Calculated properties

Within PBEsol, a neutral vanadium antisite on the chromium site in CrV₂Ti₂C₅ (space group R3m) (40-atom cell) is found to have a density of electronic states g(E) within roughly 0.4 eV on either side of the Fermi level of 0.405 states/eV per atom, a net magnetic moment of the simulation cell (spin only) of 0.000 Bohr magnetons and a maximum spin magnetic moment on a single atom of 0.000 Bohr magnetons.
A (11-20) film of RaO (about 12 Å thick, with Ba for the outermost Ra) was studied in HSE06, where its theoretical direct band gap equals 2.122 eV.